Compound; Space group; System; Functional; Isomer shift (IS) at the Np site relative to NpAl2 [mm/s]
Li4Sc3NpTe8; R-3m, no. 166; 237Np Mössbauer spectrum; r2SCAN+rVV10; 20
Rb2LiNpS4; P2/m, no. 10; 237Np Mössbauer spectrum; r2SCAN+rVV10; -19
CeCu2NpO2S2; P4mm, no. 99; 237Np Mössbauer spectrum; r2SCAN meta-GGA; 25
K3Ba2NpSe6; C2/m, no. 12; 237Np Mössbauer spectrum; r2SCAN+rVV10; -12